{"compound": "α-quartz SiO2(0001) slab with 3.5 HBr adsorbed per nm² of its initially bare, Si–O–Si-bridged face", "system": "surface area of 1.44 nm² per cell", "method": "RPBE//r²SCAN+rVV10", "remark": "a rebuilt layer, which a real surface needn't reach", "shift of the vacuum level from the unmodified surface (against the potential deep in the slab) [eV]": -0.54}
{"compound": "initially clean Si(111)-(2×2) adatom–rest-atom surface after adsorption of 1.3 H atoms per nm²", "system": "surface area of 1.53 nm² per cell", "method": "rev-vdW-DF2//r²SCAN+rVV10", "remark": "r2SCAN+rVV10 missed its lab check on level shifts", "shift of the vacuum level from the unmodified surface (against the potential deep in the slab) [eV]": -0.06}
{"compound": "fluorinated HfO2(-111) (monoclinic, rearranged, with F) following O → 2 F substitution at 3.1 sites/nm²", "system": "surface area of 1.31 nm² per cell", "method": "HSE06//r²SCAN+rVV10", "remark": "a rebuilt layer, which a real surface needn't reach", "shift of the vacuum level from the unmodified surface (against the potential deep in the slab) [eV]": -0.20}
{"compound": "a rearranged form of fluorinated monoclinic ZrO2(-111), with F, after replacing 3.0 O per nm² by 2 F each", "system": "1.33 nm² cell", "method": "HSE06//r²SCAN+rVV10", "remark": "a rebuilt layer, which a real surface needn't reach", "shift of the vacuum level from the unmodified surface (against the potential deep in the slab) [eV]": -0.25}
{"compound": "surface formed by adsorbing HF on bare GaN(10-10) at an areal density of 2.0 nm⁻²", "system": "surface area of 0.99 nm² per cell", "method": "HSE06//r²SCAN+rVV10", "shift of the vacuum level from the unmodified surface (against the potential deep in the slab) [eV]": 0.84}
{"compound": "initially bare bixbyite In2O3(111) surface at an adsorbed HBr coverage of 6.8 nm⁻²", "system": "surface area of 1.78 nm² per cell", "method": "RPBE//r²SCAN+rVV10", "remark": "a rebuilt layer, which a real surface needn't reach", "shift of the vacuum level from the unmodified surface (against the potential deep in the slab) [eV]": 1.54}
{"compound": "(100)-(2×1) Si0.5Ge0.5 with a single H on each dimer atom, after trading 0.8 H per nm² for Cl", "system": "surface area of 1.23 nm² per cell", "method": "rev-vdW-DF2//r²SCAN+rVV10", "remark": "one random arrangement of the alloy; r2SCAN+rVV10 missed its lab check on level shifts", "shift of the vacuum level from the unmodified surface (against the potential deep in the slab) [eV]": 0.18}
{"compound": "1L-MoS2 after S → O exchange of 11.5 S per nm²", "system": "surface area of 1.40 nm² per cell", "method": "RPBE//r²SCAN+rVV10", "shift of the vacuum level from the unmodified surface (against the potential deep in the slab) [eV]": 1.38}
{"compound": "OH-terminated a-InGaZnO4 (rearranged) after substitution of F for 3.4 OH per nm²", "system": "surface area of 1.16 nm² per cell", "method": "r²SCAN+rVV10", "remark": "one patch of a glass that a learned potential made", "shift of the vacuum level from the unmodified surface (against the potential deep in the slab) [eV]": 0.94}
{"compound": "initially bare rutile-phase SnO2(110) with O replaced by Cl (2 Cl per O) at an areal density of 1.6 O nm⁻²", "system": "surface area of 1.29 nm² per cell", "method": "r²SCAN+rVV10", "remark": "sensitive to the slab's thickness", "shift of the vacuum level from the unmodified surface (against the potential deep in the slab) [eV]": 0.28}
{"compound": "hydroxylated wurtzite ZnO(0001) with 5.6 bridging OH per nm², after adsorbing 3.7 HCl per nm²", "system": "surface area of 1.08 nm² per cell", "method": "RPBE//r²SCAN+rVV10", "remark": "a rebuilt layer, which a real surface needn't reach; the polar slab has an unscreened field", "shift of the vacuum level from the unmodified surface (against the potential deep in the slab) [eV]": 2.24}
{"compound": "rearranged form of amorphous Si3N4 with F and NH, after replacing 5.2 N per nm² by 3 F each", "system": "surface area of 1.16 nm² per cell", "method": "rev-vdW-DF2//r²SCAN+rVV10", "remark": "a rebuilt layer, which a real surface needn't reach; one patch of a glass that a learned potential made", "shift of the vacuum level from the unmodified surface (against the potential deep in the slab) [eV]": 1.28}
{"compound": "surface formed by adsorbing HBr on bare AlN(10-10) at an areal density of 4.3 nm⁻²", "system": "surface area of 0.93 nm² per cell", "method": "rev-vdW-DF2//r²SCAN+rVV10", "shift of the vacuum level from the unmodified surface (against the potential deep in the slab) [eV]": 1.40}
{"compound": "partially I-substituted Ge(111):H (one H per top Ge atom, 4.8 H nm⁻² exchanged for I)", "system": "surface area of 1.25 nm² per cell", "method": "RPBE//r²SCAN+rVV10", "remark": "r2SCAN+rVV10 missed its lab check on level shifts", "shift of the vacuum level from the unmodified surface (against the potential deep in the slab) [eV]": 0.67}
{"compound": "F/InP(110) with 1.4 F atoms nm⁻² adsorbed on the originally clean surface", "system": "surface area of 1.47 nm² per cell", "method": "r²SCAN+rVV10", "remark": "this method missed its lab check on level shifts", "shift of the vacuum level from the unmodified surface (against the potential deep in the slab) [eV]": 0.39}
{"compound": "OH-terminated amorphous Al2O3 (restructured, HCl uptake of 7.2 molecules nm⁻²)", "system": "surface area of 1.11 nm² per cell", "method": "rev-vdW-DF2//r²SCAN+rVV10", "remark": "a rebuilt layer, which a real surface needn't reach; one patch of a glass that a learned potential made", "shift of the vacuum level from the unmodified surface (against the potential deep in the slab) [eV]": 1.71}
{"compound": "initially bare anatase TiO2(101), after adsorbing 2.6 HCl per nm²", "system": "1.16 nm² cell", "method": "rev-vdW-DF2//r²SCAN+rVV10", "shift of the vacuum level from the unmodified surface (against the potential deep in the slab) [eV]": 0.51}
{"compound": "initially bare bixbyite Y2O3(111) surface at an adsorbed HCl coverage of 9.3 nm⁻²", "system": "surface area of 1.94 nm² per cell", "method": "rev-vdW-DF2//r²SCAN+rVV10", "remark": "a rebuilt layer, which a real surface needn't reach", "shift of the vacuum level from the unmodified surface (against the potential deep in the slab) [eV]": 1.76}
{"compound": "(010)-oriented β-Ga2O3 with a hydroxylated surface (5.8 bridging and 5.8 terminal OH per nm²), treated with HCl to an adsorbed density of 1.5 nm⁻²", "system": "surface area of 1.37 nm² per cell", "method": "rev-vdW-DF2//r²SCAN+rVV10", "shift of the vacuum level from the unmodified surface (against the potential deep in the slab) [eV]": 0.12}